1. adsorbed HI + adsorbed Cl → adsorbed HCl + adsorbed I over Rh(111): harmonic transition-state theory on optB88-vdW//rev-vdW-DF2 (remark: the same calculation in rev-vdW-DF2 missed its lab check on barriers) log₁₀(k1/s⁻¹), forward step, per site with θ = 1 for each adsorbed reactant, T = 200 °C 11.8, log₁₀(k1/s⁻¹), forward step, per site with θ = 1 for each adsorbed reactant, T = 300 °C 11.9, log₁₀(k1/s⁻¹), forward step, per site with θ = 1 for each adsorbed reactant, T = 400 °C 11.9, lg(k_rev/s⁻¹) at 300 °C, site-normalised, unit coverages 7.0
2. reaction CH2CHCHCHO* + O* → CH2CHCHCO* + OH* on the Ir(211) surface: harmonic transition-state theory on rev-vdW-DF2 (remark: this method missed its lab check on barriers; a much lower path may exist) log₁₀(k1/s⁻¹), forward step, per site with θ = 1 for each adsorbed reactant, T = 200 °C -10.6, log₁₀(k1/s⁻¹), forward step, per site with θ = 1 for each adsorbed reactant, T = 300 °C -6.5, log₁₀(k1/s⁻¹), forward step, per site with θ = 1 for each adsorbed reactant, T = 400 °C -3.6, lg(k_rev/s⁻¹) at 300 °C, site-normalised, unit coverages -4.8
3. the reaction Ru(acac)3* → Ru(acac)2* + acac* on Ru(0001) precovered with 1.3 acac per nm², 1.59 nm² cell, acac: acetylacetonate: harmonic transition-state theory on optB88-vdW//rev-vdW-DF2 (remark: the same calculation in rev-vdW-DF2 missed its lab check on clean surfaces' barriers; the barrier may be too high, as the path starts above the reactants' lowest state; DFT didn't follow the whole path; may be too fast, as any rise to the separated fragments isn't counted) base-10 logarithm of the forward reaction rate constant in s⁻¹ at 200 °C 5.7, base-10 logarithm of the forward reaction rate constant in s⁻¹ at 300 °C 7.0, base-10 logarithm of the forward reaction rate constant in s⁻¹ at 400 °C 7.9
4. B–F bond scission in adsorbed BF on Mo(110) with a B precoverage of 23.2 × 10^14 cm⁻², surface cell area 1.12 nm²: harmonic transition-state theory on rev-vdW-DF2 (remark: this method missed its lab check on clean surfaces' barriers; the barrier may be too high, as the path starts above the reactants' lowest state) base-10 logarithm of the forward reaction rate constant in s⁻¹ at 200 °C -1.8, base-10 logarithm of the forward reaction rate constant in s⁻¹ at 300 °C 0.7, base-10 logarithm of the forward reaction rate constant in s⁻¹ at 400 °C 2.4, lg(k_rev/s⁻¹) at 300 °C, site-normalised, unit coverages 0.7
5. the reaction MoCl* → Mo* + Cl* on Mo/Si-terminated tetragonal MoSi2(110): harmonic transition-state theory on rev-vdW-DF2 (remark: this method missed its lab check on barriers) base-10 logarithm of the forward reaction rate constant in s⁻¹ at 200 °C 3.5, base-10 logarithm of the forward reaction rate constant in s⁻¹ at 300 °C 5.0, base-10 logarithm of the forward reaction rate constant in s⁻¹ at 400 °C 6.1, lg(k_rev/s⁻¹) at 300 °C, site-normalised, unit coverages 11.1
6. reaction Ru(acac)2(CO)2* → Ru(CH3C(O)CC(CH3)O)(acac)(CO)2* + H* on Ru/Si-terminated CsCl-type RuSi(110), acac: acetylacetonate: harmonic transition-state theory on r2SCAN+rVV10//rev-vdW-DF2 (remark: the same calculation in rev-vdW-DF2 missed its lab check on barriers) base-10 logarithm of the forward reaction rate constant in s⁻¹ at 200 °C 3.7, base-10 logarithm of the forward reaction rate constant in s⁻¹ at 300 °C 5.1, base-10 logarithm of the forward reaction rate constant in s⁻¹ at 400 °C 6.1, lg(k_rev/s⁻¹) at 300 °C, site-normalised, unit coverages -4.0, log10 γ at 300 °C, γ = reaction probability per gas-surface collision -5.5
7. the reaction CH2NH* → CHNH* + H* on Si/Ti-terminated C54-TiSi2(131) (axes a < b < c): harmonic transition-state theory on optB88-vdW//rev-vdW-DF2 (remark: the same calculation in rev-vdW-DF2 missed its lab check on barriers) base-10 logarithm of the forward reaction rate constant in s⁻¹ at 200 °C 7.7, base-10 logarithm of the forward reaction rate constant in s⁻¹ at 300 °C 8.7, base-10 logarithm of the forward reaction rate constant in s⁻¹ at 400 °C 9.4, lg(k_rev/s⁻¹) at 300 °C, site-normalised, unit coverages 9.0, log10 γ at 300 °C, γ = reaction probability per gas-surface collision 0.0